DFT results

Formula & Case & Functional & Remark & Result \\
\hline
free-standing Hf$_{0.5}$Zr$_{0.5}$O$_{2}$ slab (parent phase: monoclinic P21/c, orientation: (011), cation layers: 8) & alternately stacked Hf and Zr planes, 2 Cl replacing one O at a coverage of 1 substitution(s) per 38 Å² cell on each face & PBEsol on r²SCAN+rVV10 geometries & not checked against measurements & surface formation energy (mean of both faces, relative to the crystal and free HCl and H2O at 0 K) 0.5 J m⁻²; energy with respect to the bulk monoclinic (P21/c) phase and isolated HCl and H$_{2}$O molecules at 0 K 142.1 meV per cation; substitution energy per O replaced with 2 Cl, relative to the clean slab, with HCl as reactant and H$_{2}$O as by-product (negative if exothermic) -2.520 eV; absolute value of the vacuum-level discontinuity across the film 0.03 eV \\
a free-standing (210) film of 4 cation layers cut from brookite (Pbca) TiO2 & indexed on a 9.2 × 5.4 × 5.1 Å cell, with 4 HF taken up on each face per 73 Å² cell & r²SCAN+rVV10 & not checked against measurements & surface formation energy (mean of both faces, relative to the crystal and free HF at 0 K) -0.4 J m⁻²; adsorption energy per HF relative to the bare film (negative if favorable) -1.711 eV \\